Calculated properties

Ba4Sr2Se3Te3 [No. 2]
functional: optB88-vdW
remark: doubtful: it includes the strain energy of another functional's geometry
enthalpy of mixing ΔH_mix from the R-3m end members Ba2SeTe and Sr2SeTe: 13.29 meV atom⁻¹

stannite CZGeSe [No. 121], [100] axis strained uniaxially by -3.6%
functional: r2SCAN meta-GGA
remark: without LO-TO splitting
top zone-centre optical mode: 268 cm-1